At the HISS level, N on O's site in amorphous InGaZnO4 of low density (4.75 g/cm³) (at an O site originally bonded to Ga at 1.83 Å, In at 2.10 Å, In at 2.21 Å) (remark: a learned potential made the glass; not checked against measurements, and a related check on crystals missed; one site in one model) shows a transition level below conduction band (+1/-1) of 1.57 eV and a transition level above valence band (+1/-1) of 1.89 eV. According to transition-state theory on r²SCAN+rVV10, (cyclopentadienyl)trimethoxohafnium adsorbed on a full inhibitor layer of (dimethylamino)trimethylsilane (bound by SiMe3(NMe2) + H* → SiC3H9* + C2H7N; 2.8 per nm²), less one molecule per cell, on amorphous SiO2 film surface with an areal OH density of 4.1/nm² (1.45 nm² cell) (remark: not checked against measurements; one patch of a glass that a learned potential made; the slab has a lower form; with estimated vibrations) has a Arrhenius activation energy of molecular desorption (250 °C) of 0.64 eV, a log10 of the prefactor of molecular desorption in s⁻¹ (250 °C) of 18.3, a log10 of the rate constant of molecular desorption in s⁻¹ (150 °C) of 10.7 and a log10 of the rate constant of molecular desorption in s⁻¹ (250 °C) of 12.2.